Calculated properties

crystal, space group, system, functional, remark, substitutional energy [eV]
Sn2Ge3STe4, Cm, "Ga substituting for Ge (6-fold site), 1 in 9", DFT-PBEsol, doubtful: it relaxed to a cell whose proportions differ from the given one's by over 8%, -0.16
Hf₂Cu₂Ga, "P4/mbm, tetragonal", "Sn_Ga center, 1 in 6", DFT-r2SCAN, -, -0.04
BiTe₂, "C2/m, monoclinic", "S_Te center (site 3 of 4), 1 in 24", r2SCAN+D3(BJ), -, -0.14
TiTa₂Si₂, "P4/mbm, tetragonal", "Sb_Si center, 1 in 12", r2SCAN+SOC, -, 2.75
benitoite-type BaSi₄O₉, -, "Se_O center (3-fold site), 1 in 18", DFT-r2SCAN, doubtful, 5.02
TiMo₅Al₂, "P4̄m2, tetragonal", "Ge_Al center, 1 in 8", DFT-HSE06, doubtful: it includes the strain energy of another functional's geometry, -0.34
TlSbP2S6, P21, "Br substituting for S (site 4 of 6), 1 in 24", DFT-PBEsol, -, 0.78
TiSi2, P3212, "Ag substituting for Si, 1 in 18", vdW-DF, doubtful: it includes the strain energy of another functional's geometry, 2.05
famatinite-type Cu₃AsSe₄, -, "Ta_Cu center (site 2 of 2), 1 in 15", DFT-HSE06, "doubtful: the run may have ended in a false, metastable or unconverged electronic or spin state", 0.20
RuAg₂Zn₅, "C2/m, monoclinic", "Ga_Zn center (next to 4 Ru and 8 Zn), 1 in 20", DFT-HSE06, -, -0.03
rhombohedral perovskite LaAlO₃, -, "In_Al center, 1 in 8", r2SCAN+D3(BJ), -, 5.30
Ag₂ZnGeTe₄, "I4̄, tetragonal", "As_Te center, 1 in 16", DFT-PBEsol, -, 0.78